The (110) facet of SrScAgSeTe2 in Cmcm (8.1 Å film) was studied in DFT (PBEsol), where its ionization potential equals 4.84 eV.
Within DFT (r2SCAN), a Sb atom occupying a Si lattice site in HfRh4Zn2Si in P4/mmm (1 in 4) is found to have a substitution energy of 1.47 eV.
The (110) facet of LuTaO4 in C2/m (11.3 Å film) was studied in DFT (PBEsol), where its ionization potential equals 6.62 eV.
Nb4AlSiC2 in P-6m2 was studied in MS1, where its density of states within about 0.2 eV of the Fermi level equals 0.315 states/eV per atom.
Neutral B in an interstitial position in MnCo2Ga4 in P4/mmm (28-atom cell) was studied in PBEsol+DMFT, where its largest lasting moment of a d shell in the paramagnet equals 2.041 μB and its largest instantaneous moment of a d shell equals 2.658 μB.
Within vdW-DF2, the (110) facet of FePt4Pd in P4/mmm (7.7 Å film) is found to have a net magnetic moment of 0.66 μB per atom.
Within hybrid DFT (HSE06), a neutral Yb monovacancy in YbRu2P2 in I4/mmm (25-atom cell, from the pure elements) (remark: doubtful: it includes the strain energy of another functional's geometry) is found to have a formation energy of 3.26 eV.
The (100) facet of ScMnRuSi2 in I-4m2 (5.8 Å film) was studied in PET-OMat-S (machine-learned potential), where its surface energy equals 2.06 J/m².
Within r2SCAN+SOC, PdPt9Al6 in Cm (close pair) is found to have a density of states within about 0.4 eV of the Fermi level of 0.286 states/eV per atom.
The (010) facet of Cs2CaCd2S4 in C2/m (6.3 Å film) was studied in DFT (PBEsol) (remark: doubtful: the cell's symmetry or starting geometry may have kept it from a lower structure), where its electron affinity equals 2.67 eV.
Within r2SCAN+D4, a neutral Hg monovacancy in Hg2SiTe4 in I-42m (35-atom cell, from the pure elements) (remark: doubtful: it includes the strain energy of another functional's geometry) is found to have a formation energy of 1.72 eV.
A P atom occupying a Se lattice site in ordered Sb2Se0.5Te2.5 in R3m (1 in 4) was studied in SevenNet-0+D3(BJ) (machine-learned potential), where its substitution energy equals 0.86 eV.